Calculated properties

| Formula | Space group | Case | Theory | Remark | Result |
|---|---|---|---|---|---|
| InIrNb | P-62m | - | HSE06 | - | density of states within about 0.2 eV of the Fermi energy 0.310 states/eV per atom |
| AlRh5 | P4/mmm | (101)-oriented surface, 10.6 Å slab | MS-PBEl | - | vacuum work function 4.4 eV |
| ScCr6Ge6 | P6/mmm | (10-11) surface, 3.8 Å film | r²SCAN+rVV10 | doubtful: the cells may be in different spin or electronic states, so their differences needn't come from the stated change | specific surface energy 1.8 J m⁻² |
| Zr5CN4 | Immm | (010)-oriented surface, 9.1 Å slab | r2SCAN | - | specific surface energy 1.6 J m⁻² |
| V2AgS4 | Imm2 | - | PBEsol | - | reflectivity at 589 nm 40.86 %; 589 nm refractive index 3.751; optical extinction coefficient at a wavelength of 589 nm 1.673; 193 nm refractive index 1.402; optical extinction coefficient at a wavelength of 193 nm 1.711 |
| Zn2Cd2MgS5 | Imm2 | (010)-oriented surface, 7.9 Å slab | HISS+SOC | - | ionisation energy 7.0 eV |
| Sn2NiF6 | P-3 | (10-10) surface, 15.2 Å film | r²SCAN+rVV10 | - | largest local spin magnetic moment μ_spin 1.758 Bohr magnetons |
| Pt2Nb | Immm | (100)-oriented surface, 7.0 Å slab | HSE06 | doubtful: it includes the strain energy of another functional's geometry | specific surface energy 2.5 J m⁻² |